A neutral Al vacancy (4-fold site) in Al2NP (P3m1) (36-atom cell) was studied in LDA (remark: doubtful: the moment doesn't fit the electron count, so bands are partly filled on this k-mesh), where its net spin magnetic moment per cell equals 0.847 μ_B and its largest local spin magnetic moment μ_spin equals 0.079 μ_B.

Within PBE, the Cl_O defect (site 2 of 4) in monoclinic Ca2GeO4 (P2_1/c) (1 out of 16) is found to have a net spin magnetic moment per cell of 1 μ_B and a largest local spin magnetic moment μ_spin of 0.367 μ_B.